DFT results

| formula | space group | system | method | cohesive energy per atom [eV/atom] | measured |
|---|---|---|---|---|---|
| 2MC-Sb5O7I | - | - | r2SCAN+rVV10 | 4.07 | - |
| FeOCl (ferric oxychloride) | Pmmn, #59 | at the r2SCAN+U+rVV10 geometry | RPA | 4.03 | - |
| Na2In2GeS6 | Cc, #9 | - | r2SCAN+rVV10 | 3.65 | - |
| orthorhombic PtSi | Pnma | on the r2SCAN structure | RPA | 5.65 | - |
| rocksalt niobium(IV) carbide | Fm-3m, #225 | geometry: r2SCAN | RPA | 7.69 | cohesive energy = 8.16 eV per atom (NaCl type) |
| YNiC2 | Amm2, #38 | - | DFT (r2SCAN) | 6.43 | - |
| CoP3 (cobalt triphosphide) | Im-3, #204 | geometry: r2SCAN | RPA | 4.04 | - |
| LuSi (lutetium monosilicide) | Cmcm, #63 | geometry: r2SCAN | RPA | 4.95 | - |
| alpha-beryllium dihydride | - | geometry: r2SCAN | AFQMC | 2.86 | - |
| hexagonal gallium monosulfide | - | cell and ions relaxed in r2SCAN+rVV10 | RPA | 3.54 | - |
| EuB6 (europium hexaboride) | Pm-3m, #221 | - | DFT (r2SCAN) | 6.17 | - |
| rock-salt NaF | Fm-3m | on the r2SCAN structure | RPA | 3.83 | cohesive energy = 181.8 kcal/mol, or 3.942 eV per atom (experimental atomization energy per formula unit) |